Calculated properties

| formula | space group | functional | result |
|---|---|---|---|
| In6P2As3Sb | Pmm2 | r²SCAN | elastic Debye temperature 254.2 K |
| LaAuAlGa5 | P4mm | PET-OMAD-S (machine-learned potential) | formation energy -0.34 eV per atom |